Formula & Symmetry & Case & Method & Remark & Isotropic ¹¹¹Cd hyperfine coupling a [MHz] & Axial ¹¹¹Cd hyperfine coupling b (A∥ = a + 2b) [MHz] \\
\hline
wurtzite GaN & P63mc & Cd on Ga's site next to Sn on Ga's site, charge +1, spin 1/2, about Cs symmetry, nucleus: Cd with 4 N at 2.13 to 2.25 Å, part of the defect, 2.25 Å from the atom with the most spin & PBEsol on HSE06 geometries & the isotropic part lacks core polarization & 134 & -28.7 \\
zinc-blende gallium monophosphide & #216 & cadmium atom occupying a gallium lattice site paired with an oxygen atom occupying a phosphorus lattice site, charge -1, spin 1/2, about C3v symmetry, nucleus: Cd with 1 O at 2.43 Å and 3 P at 2.52 Å, part of the defect, 3.49 Å from the atom with the most spin & DFT-HSE06 & this charge is never the stable one; probably depends on the cell's size; rough, as it's sensitive to the k-mesh; the isotropic part lacks core polarization & -240 & -15.3 \\